| crystal | case | functional | remark | result |
|---|---|---|---|---|
| Me-amd* + SiCl$_2$* formation from SiCl$_2$N(C(CH$_3$)(NCH$_3$))(CH$_3$)* on (111)-oriented, Si-terminated CoSi$_2$ | Me-amd: N,N'-dimethylacetamidinate | RPBE//rev-vdW-DF2 | not checked against measurements | reaction energy (each species adsorbed separately) 0.15 eV |
| a-SiO$_2$ with a surface OH coverage of 4.1 per nm² | reaction O-H* + Hf(MeCp)2Me2 → O-Hf(MeCp)2Me* + CH4 (Hf(MeCp)2Me2 = dimethylbis(methylcyclopentadienyl)hafnium), simulation cell cross-section 1.45 nm² | rev-vdW-DF2//r2SCAN+rVV10 | not checked against measurements; one patch of a glass that a learned potential made; the slab has a lower form | reaction energy (from the separated reactants to the adsorbed products) -2.61 eV; reaction energy (from the separated reactants to the separated products) -2.45 eV; desorption energy of the gaseous product 0.15 eV |
| reaction Rh(acac)(cod)* + O* → Rh(cyclo[CCH2CH2CHCHCH2CH2CH])(acac)* + OH* on Rh(211) | acac: acetylacetonate, cod: 1,5-cyclooctadiene | optB88-vdW//rev-vdW-DF2 | this method puts whole depositions too far uphill | reaction energy (each species adsorbed separately) -0.90 eV |
| reaction Ir(EtCp)(cod)* → Ir(cyclo[CCH2CH2CHCHCH2CH2CH])(EtCp)* + H* on Ir(111) | cod: 1,5-cyclooctadiene | r2SCAN+rVV10//rev-vdW-DF2 | this method puts whole depositions too far uphill | reaction energy (each species adsorbed separately) -3.00 eV |
| clean (111) surface of platinum | reaction MoCl5 → MoCl4* + Cl* at a full inhibitor layer of acetylacetone (enol) (bound by Hacac → C5H7O2* + ½ H2; 2.4 per nm²), simulation cell cross-section 1.67 nm² | r2SCAN+rVV10 | not checked against measurements; a surface atom is drawn up, over an unknown barrier; the inhibitors move aside, over an unknown barrier | reaction energy (from the separated reactants to the adsorbed products) 0.15 eV |
| loss of Cl from Al(CH$_3$CH(CH$_2$)CH$_3$)Cl* to form Al(CH$_3$CH(CH$_2$)CH$_3$)* and Cl* on the mixed Al/Ir termination of IrAl(110) | - | r2SCAN+rVV10//rev-vdW-DF2 | this method puts whole depositions too far uphill | reaction energy (each species adsorbed separately) 0.04 eV |
| CaMgSi$_2$O$_6$ in non-crystalline form | reaction Si-O + H2O → Si-OH + H-O of one molecule with one Si-O bond, averaged over 3 representative bonds | PBE0-D3(BJ) on r2SCAN+rVV10 geometries | the same calculation in r2SCAN+rVV10 missed its lab check on reaction energies; a learned potential made the glass; the search is unsure in glasses with a metal; at some sites the attacked bond doesn't fully break; at some sites it includes a lasting rearrangement of the glass | reaction energy (from the free gas and the empty glass, negative if favourable) 0.20 eV |
| dimer-reconstructed Si(100)-(2×1) surface with each dimer atom capped by one Br | etch step (*Si)2(*SiBr)SiBr + HBr(g) → (*Si)(*SiBr)SiBr2 + *SiH (HBr breaking the Si-Si back bond), 1.18 nm^2 surface supercell | ωB97M-V//r2SCAN+rVV10 | not checked against measurements; other bonds change too; the product probably lies well above its usual form | reaction energy (from the separated reactants to the product) 0.89 eV |
| bond scission of adsorbed CHC(O)CHCC(C)CC that gives CCC(C)CCHC(C)O* and H* on ruthenium (10$\bar{1}$1) | - | rev-vdW-DF2 | not checked against measurements | reaction energy (each species adsorbed separately) -0.19 eV |
| hydroxylated m-ZrO$_2$($\bar{1}$11) (4.5 bridging OH nm⁻²) | reaction O-H* + O-Zr(C5H5)(NMe2)2* → (O)2Zr(C5H5)(NMe2)* + HNMe2 (later ligand exchange; following O-H* + ZrCp(NMe2)3 → O-Zr(C5H5)(NMe2)2* + HNMe2; the grafted Zr is bonded to two O of the surface), periodic surface cell, 1.33 nm² | ωB97M-V//r2SCAN+rVV10 | not checked against measurements; may be largely strain | reaction energy (to the separated products) 0.74 eV; reaction energy (to the adsorbed products, before desorption) 0.14 eV; desorption energy of the gaseous product 0.60 eV |
| H-covered GaN(0001), with one In atom in the nearest like top site that isn't bonded to the site | reaction H* + H* → H2(g) (recombinative desorption) at two neighbouring top atoms (Ga-H and Ga-H), 0.75 ML H coverage, 1.05 nm² surface cell | r2SCAN+rVV10 | not checked against measurements | reaction energy (to the separated products) 2.41 eV |
| elementary step TaF$_5$* + * → TaF$_4$* + F* on Al$_3$Ta(110) with Al termination | - | rev-vdW-DF2 | this method puts whole depositions too far uphill | reaction energy (each species adsorbed separately) -0.12 eV |
| a-Ta$_2$O$_5$ with a surface OH coverage of 4.7 per nm² | reaction O-H* + HfCl4 → O-HfCl3* + HCl, simulation cell cross-section 1.27 nm² | r2SCAN+rVV10 | not checked against measurements; one patch of a glass that a learned potential made; the slab has a lower form | reaction energy (from the separated reactants to the adsorbed products) -1.77 eV |
| CHNH* dissociation to HCN* and H* on Mo/Si-terminated t-MoSi$_2$(110) | - | r2SCAN+rVV10//rev-vdW-DF2 | not checked against measurements | reaction energy (each species adsorbed separately) 0.42 eV |
| bond scission of adsorbed MoO$_2$Cl$_2$ that gives MoOCl$_2$* and O* on molybdenum (110) | - | RPBE//rev-vdW-DF2 | this method puts whole depositions too far uphill | reaction energy (each species adsorbed separately) -0.53 eV |
| TiN(111), with a full layer of O in the places of the next N, and H on one O in three | reaction Ru(tmm)(CO)3 → Ru(tmm)(CO)2* + CO (Ru(tmm)(CO)3 = tricarbonyl(trimethylenemethane)ruthenium) at a full inhibitor layer of trimethoxy(propyl)silane (bound by Si(nPr)(OMe)3 + H* → SiC5H13O2* + CH4O; 1.8 per nm²), 1.62 nm² cell | optB88-vdW//r2SCAN+rVV10 | not checked against measurements; the separated products may be too high | reaction energy (from the separated reactants to the separated products) 1.40 eV |
| cleavage of the bond between Ti and the CH$_3$C(CH$_2$)CH$_3$ ligand in Ti(CH$_3$C(CH$_2$)CH$_3$)Br$_3$* giving TiBr$_3$* and CH$_3$C(CH$_2$)CH$_3$* on Al-terminated γ-TiAl(110) | - | rev-vdW-DF2 | this method puts whole depositions too far uphill | reaction energy (each species adsorbed separately) -0.09 eV |
| amorphous HfO2 with 6.7 OH per nm² | reaction [C2H5S]* + HfCl4 → Cl* + [C2H5S]HfCl3 at a full inhibitor layer of ethanethiol (bound by EtSH + OH* → C2H5S* + H2O; 3.3 per nm²), 1.19 nm² cell | rev-vdW-DF2//r2SCAN+rVV10 | not checked against measurements; in the adsorbed product the ligand only bridges to the surface; one patch of a glass that a learned potential made | reaction energy (from the separated reactants to the adsorbed products) -0.99 eV |
| H-terminated Si$_{0.5}$Ge$_{0.5}$(100)-(2×1) (one H per dimer atom) | reaction Si-H* + HfCl4 → Si-Cl* + HfHCl3, simulation cell cross-section 1.22 nm² | rev-vdW-DF2//r2SCAN+rVV10 | not checked against measurements; one random arrangement of the alloy | reaction energy (from the separated reactants to the adsorbed products) 0.55 eV; reaction energy (from the separated reactants to the separated products) 1.10 eV; desorption energy of the gaseous product 0.56 eV |
| bare W(110) | reaction MoCl5 → MoCl4* + Cl* at a full inhibitor layer of hexafluoroacetylacetone (enol) (bound by Hhfac → C5HO2F6* + ½ H2; 2.0 per nm²), less one molecule per cell,, 1.48 nm² cell | optB88-vdW//r2SCAN+rVV10 | not checked against measurements | reaction energy (from the separated reactants to the adsorbed products) -5.61 eV |
| amorphous Si$_3$N$_4$ with 4.3×10¹⁴ cm⁻² NH$_2$ and 4.3×10¹⁴ cm⁻² NH | reaction [C2H3O2]* + Hf(MeCp)2Me(OMe) → Me* + [C2H3O2]Hf(MeCp)2(OMe) (Hf(MeCp)2Me(OMe) = methoxo(methyl)bis(methylcyclopentadienyl)hafnium) at a full inhibitor layer of acetic acid (bound by AcOH + NH2* → C2H3O2* + NH3; 4.3 per nm²), simulation cell cross-section 1.16 nm² | rev-vdW-DF2//r2SCAN+rVV10 | not checked against measurements; its edge-sharing tetrahedra may be unusually reactive; one patch of a glass that a learned potential made; the slab has a lower form | reaction energy (from the separated reactants to the adsorbed products) -0.31 eV |
| the reaction MoHCp2* → MoH(Cp)* + (Cp)* on Mo/N-terminated β-Mo2N(001) | - | RPBE//rev-vdW-DF2 | this method puts whole depositions too far uphill | reaction energy (each species adsorbed separately) -0.58 eV |
| the reaction Ti(C2H5)Cl3* → TiCl3* + C2H5* on Al-terminated Al3Ti(110) | - | rev-vdW-DF2 | this method puts whole depositions too far uphill | reaction energy (each species adsorbed separately) 0.36 eV |
| a-Al$_2$O$_3$ with a surface OH coverage of 7.2 per nm² | reaction [C2H3O2]* + Mo(PhEt)2 → [C2H3O2]Mo(PhEt)* + PhEt (Mo(PhEt)2 = bis(ethylbenzene)molybdenum) at a full inhibitor layer of acetic acid (bound by AcOH + OH* → C2H3O2* + H2O; 5.4 per nm²), less one molecule per cell,, simulation cell cross-section 1.11 nm² | HSE06-D3(BJ)//r2SCAN+rVV10 | not checked against measurements; one patch of a glass that a learned potential made; the reference layer relaxed to a lower form; the slab has a lower form | reaction energy (from the separated reactants to the separated products) 1.28 eV |